Simulation summary

tetragonal Cl1 F1 Na2 (space group #123), (110) slab, 8.0-Å-thick slab by DFT (PBE) => E_vac − E_VBM 6.70 eV
rhombohedral C2 Hf1 Si1 (space group #160), (11-20) slab, 6.6-Å-thick slab by HSE06@PBE => E_vac − E_VBM 4.21 eV
BiSb3Se6, sheet by TPSS => E_vac − E_VBM 5.60 eV
2H-copper indium oxide (space group #194), (11-20) slab, 6.6-Å-thick slab by DFT-LDA => E_vac − E_VBM 5.10 eV
osmium diselenide, thin film exposing the (001) face, thickness ~9 Å, Te replacing the outermost Se atoms by r2SCAN meta-GGA => E_vac − E_VBM 4.68 eV
black arsenic, freestanding sheet, 3-layer-thick film by PBE+D3 => E_vac − E_VBM 4.37 eV
Sn2Ge2SSe3 (space group Pm), sheet, 1 layer by PW91 (remark: doubtful) => E_vac − E_VBM 4.13 eV
Ga4TeSeS2, sheet by BLYP+D3(BJ) (remark: doubtful) => E_vac − E_VBM 5.44 eV